1. initially bare Cu(111), then modified (added F: 4.6 per nm²), recoil ejection of CuF from the surface, kick along the outward normal to the group CuF as a whole with ligands that it shared with its neighbours, which has 9 Cu-Cu and 2 F-Cu bonds to the surface and whose Cu lies 1.45 Å below the highest atom, 0.66 nm² cell at 0 K: r²SCAN molecular dynamics (remark: not checked against measurements; may be off, as the trajectory didn't conserve energy well) estimated residual outward kinetic energy of CuF after escape, for a recoil energy of 5.387 eV 0.29 eV
2. short-circuited SrRuO3/BaTiO3/SrRuO3 (001) capacitor with a tetragonal P4mm film and RuO2-terminated electrodes, 17 cation planes thick, ending in BaO, cubic perovskite SrRuO3 strained to fit the film, abrupt single-domain model, with Ca in place of all the outermost cations at its top interface, polarized away from the top interface, at the interface that the polarization points away from: r²SCAN+rVV10 (remark: not checked against measurements) 2D density of Ca(film)···Ru(electrode) close contacts 25.4 per nm², minimum d(Ca–Ru) across the interface (film Ca, electrode Ru) 3.46 Å, average contact length d_avg from calcium in the film to ruthenium in the electrode 3.46 Å, 2D density of Ca(film)···Sr(electrode) close contacts 6.4 per nm², minimum d(Ca–Sr) across the interface (film Ca, electrode Sr) 3.94 Å, average contact length d_avg from calcium in the film to strontium in the electrode 3.94 Å
3. AlN(0001) with a mixed termination of 75% Al–NH2 and 25% Al–NH3, after Cl replaces 1.0 × 10¹⁴ NH2 per cm², reaction NH2(surface) + 1/2 Cl2(g) → Cl(surface) + 1/2 N2(g) + H2(g), cell area 1.00 nm²: r²SCAN+rVV10 (remark: not checked against measurements; the polar slab has an unscreened field) average ΔE of reaction over the coverage range from zero to the present coverage -1.10 eV
4. O substitutional at the Te site of freestanding single-layer 2H-MoTe2: HSE06 hybrid DFT stable charge state at midgap Fermi level 0.00 e, highest accessible stable charge state q 0.00 e, lowest accessible stable charge state q -1 e
5. reaction Nb(N(CH3)2)2* → Nb(N(CH3)2)* + N(CH3)2* on Si-terminated NbSi2(10-12): harmonic transition-state theory on optB88-vdW//rev-vdW-DF2 (remark: the same calculation in rev-vdW-DF2 missed its lab check on barriers) log₁₀ of the forward rate constant k_f (s⁻¹) at 200 °C 8.6, log₁₀ of the forward rate constant k_f (s⁻¹) at 300 °C 9.6, log₁₀ of the forward rate constant k_f (s⁻¹) at 400 °C 10.3, 300 °C reverse rate constant per site at unit coverages, log10(k/s⁻¹) 7.1
6. Cu adatom on Ir(110): transition-state theory on r²SCAN+rVV10 with PBEsol's prefactor (remark: this method missed its lab check on barriers; the program warned about an electronic state; the slab's magnetism may be an artefact) hopping rate per path in the easiest direction at 25 °C 25 s⁻¹, hopping rate per path in the easiest direction at 100 °C 4100 s⁻¹, hopping rate per path in the easiest direction at 250 °C 1.4e+06 s⁻¹, hopping rate per path in the easiest direction at 400 °C 3.6e+07 s⁻¹
7. amorphous indium gallium zinc oxide with an atomic ratio of In:Ga:Zn = 2:1:1, Zn atom (bonded to 5 O at 1.96 to 2.42 Å), sample 4, generated by quenching, no defect introduced: LAK on r²SCAN geometries (remark: such values missed their lab check; a learned potential made the glass) nuclear quadrupole coupling constant C_Q of ⁶⁷Zn 34.6 MHz
8. amorphous Zn2SiO4, reaction Si-O + HF → Si-F + H-O of one molecule with one Si-O bond, at one 1.6 Å bond picked for a low transition state, with the attacked Si bonded to 4 O, and the leaving O to 1 Si and 1 Zn at an angle of 109° to the bond: PBE0-D3(BJ) on r²SCAN+rVV10 geometries (remark: a learned potential made the glass) calculated Γ-point band gap of the cell before the molecule is introduced 4.84 eV, calculated zone-center band gap of the reacted supercell 4.91 eV
9. clean (0001) surface of ruthenium, Si atom (in SiH; bonded to H, and to 3 Ru of the surface) of reacted SiH4 (split into SiH (on Ru) and 3 × H (on Ru)), at a coverage of 0.99/nm²: r²SCAN on r²SCAN+rVV10 geometries (remark: other products may be lower) ground-state QTAIM charge of Si 1.43 e, Bader charge of Si with the core hole (hole charge included) 0.33 e, increase in the adsorbate's Bader electron population with the core hole (an overestimate of the charge transfer) 1.75
10. bare cobalt(0001), reaction HfCl4 → HfCl3* + Cl* at a full inhibitor layer of aniline (bound by aniline → C6H6N* + ½ H2; 2.0 per nm²), less one molecule per cell,, supercell area of 1.47 nm²: rev-vdW-DF2//r²SCAN+rVV10 (remark: not checked against measurements; an unconfirmed saddle) saddle-point energy relative to the isolated reactants -2.15 eV, barrier height measured from the adsorbed state 0.09 eV, increase in TS energy caused by the inhibitor, relative to the uninhibited surface, each at its best site -0.41 eV
11. Si4O5N2 on (001) silicon, Si dangling bond (backed by three Si, a centre of the Pb family) near the interface, 0.9 Å into the Si from interface 1, total charge 0, reaction: Si• + HF → Si-F + H: r2SCAN meta-GGA (remark: one path at one site in one model; the released atom ends up bonded, not free; not checked against measurements) E_IS − E(DB⁰) − E(HF, gas) 0.47 eV, energy change from the isolated neutral dangling bond and gaseous HF to the final state -0.18 eV, total-energy change from separated reactants to separated products 0.72 eV
12. amorphous InZnO_x (In/Zn = 1/3), Zn atom (bonded to 3 O; to 4 O without the defect; 3.52 Å from the defect) at an O vacancy holding one H (charge -1; as H on metal; the missing O was bonded to 1 In and 3 Zn; nearest metals Zn at 1.9 Å, Zn at 2.0 Å, Zn at 2.1 Å, In at 2.1 Å and Zn at 3.0 Å): LAK on r²SCAN geometries (remark: such values missed their lab check; a learned potential made the glass; it may ionize in a larger cell; metals trap two of the electrons, and in HSE06 such forms are almost never as stable as charge +1) nuclear quadrupole coupling constant C_Q of ⁶⁷Zn -20.8 MHz
13. bare tungsten(110), reaction Mo(NtBu)2(NMe2)2 → Mo(NtBu)2(NMe2)* + NMe2* (Mo(NtBu)2(NMe2)2 = bis(tert-butylimido)bis(dimethylamido)molybdenum) at a full inhibitor layer of ethanol (bound by EtOH → C2H5O* + ½ H2; 6.7 per nm²), supercell area of 1.48 nm²: rev-vdW-DF2//r²SCAN+rVV10 (remark: not checked against measurements; a product has no bond to the surface, and might desorb; the inhibitors move aside, over an unknown barrier) reaction energy to the adsorbed products, relative to the separated reactants 1.67 eV
14. an adlayer of NH on Al/Rh-terminated RhAl(110), 1.01 nm² cell: r²SCAN+rVV10//rev-vdW-DF2 (remark: not checked against measurements) E_f per adsorbate at 1.0 nm⁻² (average, referenced to NH3(g) and H2(g)) -0.29 eV, E_f per adsorbate at 4.0 nm⁻² (average, referenced to NH3(g) and H2(g)) -0.28 eV, E_f per adsorbate at 5.9 nm⁻² (average, referenced to NH3(g) and H2(g)) -0.26 eV, E_f per adsorbate at 7.9 nm⁻² (average, referenced to NH3(g) and H2(g)) -0.16 eV
15. process AsH(g) + e⁻ → As(g) + H⁺(g) + 2e⁻: B2GP-PLYP-D3(BJ)//ωB97X-D3(BJ) (remark: not checked against measurements) E_th (thermochemical, 0 K) 16.26 eV
16. reaction cyclo[CCCCHCH]* → CCHCHCC* on Sc/Si-terminated ScSi(010) (axes c < a < b): harmonic transition-state theory on optB88-vdW//rev-vdW-DF2 (remark: the same calculation in rev-vdW-DF2 missed its lab check on barriers) log₁₀ of the forward rate constant k_f (s⁻¹) at 200 °C 2.7, log₁₀ of the forward rate constant k_f (s⁻¹) at 300 °C 4.6, log₁₀ of the forward rate constant k_f (s⁻¹) at 400 °C 5.9, log10 of the reverse rate constant in s⁻¹ at 300 °C 10.6